Computed values

CaLa₂Cu (Cmcm) was studied in DFT (r2SCAN), where its unscreened plasma energy of the conduction electrons equals 2.46 eV, its unscreened plasma energy (minimum over polarisation directions) equals 2.03 eV, its energy of the lowest plasmon mode equals 10.62 eV, its −ε′/ε″ (633 nm) equals 0.41, its total solar absorptance of an opaque surface equals 38 % and its daylight transmittance of a 10 nm film equals 30 %. Within DFT (r2SCAN), CaRh₂Zn₉ (I4₁/amd) is found to have an unscreened plasma energy of the conduction electrons of 3.74 eV, an unscreened plasma energy (minimum over polarisation directions) of 3.63 eV, an energy of the lowest plasmon mode of 12.67 eV, a −ε′/ε″ (633 nm) of 0.54, a total solar absorptance of an opaque surface of 31 % and a daylight transmittance of a 10 nm film of 25 %. Within DFT (r2SCAN), FeNi₄Cu (Pmmm) is found to have an unscreened plasma energy of the conduction electrons of 6.17 eV, an unscreened plasma energy (minimum over polarisation directions) of 5.76 eV, an energy of the lowest plasmon mode of 11.41 eV, a −ε′/ε″ (633 nm) of 0.40, a total solar absorptance of an opaque surface of 31 % and a daylight transmittance of a 10 nm film of 19 %. Mo2FePt (P4/mmm) was studied in DFT (r2SCAN), where its unscreened plasma energy of the conduction electrons equals 5.32 eV, its unscreened plasma energy (minimum over polarisation directions) equals 4.64 eV, its −ε′/ε″ (633 nm) equals 0.08, its total solar absorptance of an opaque surface equals 34 %, its daylight transmittance of a 10 nm film equals 11 % and its hyperbolic window width equals 0.00 eV. Within DFT (r2SCAN), V2IrC (R-3m) is found to have an unscreened plasma energy of the conduction electrons of 5.32 eV, an unscreened plasma energy (minimum over polarisation directions) of 3.04 eV, an energy of the lowest plasmon mode of 12.23 eV, a −ε′/ε″ (633 nm) of 0.14, a total solar absorptance of an opaque surface of 35 % and a daylight transmittance of a 10 nm film of 13 %. Within DFT (r2SCAN), SrNi2Sn2 (P4/nmm) is found to have an unscreened plasma energy of the conduction electrons of 4.45 eV, an unscreened plasma energy (minimum over polarisation directions) of 3.22 eV, an energy of the lowest plasmon mode of 12.59 eV, a −ε′/ε″ (633 nm) of 0.63, a total solar absorptance of an opaque surface of 39 % and a daylight transmittance of a 10 nm film of 44 %. Within r²SCAN+rVV10, IrBi₄ (I4₁/a) is found to have an unscreened plasma energy of the conduction electrons of 3.91 eV, an unscreened plasma energy (minimum over polarisation directions) of 3.71 eV, an energy of the lowest plasmon mode of 15.55 eV, a −ε′/ε″ (633 nm) of 0.08, a total solar absorptance of an opaque surface of 38 % and a daylight transmittance of a 10 nm film of 22 %. Ba₂AgAl₄Ge₃ (P4̄m2) was studied in DFT (r2SCAN), where its unscreened plasma energy of the conduction electrons equals 3.50 eV, its unscreened plasma energy (minimum over polarisation directions) equals 1.50 eV, its energy of the lowest plasmon mode equals 12.39 eV, its total solar absorptance of an opaque surface equals 41 %, its daylight transmittance of a 10 nm film equals 21 % and its hyperbolic window width equals 0.00 eV.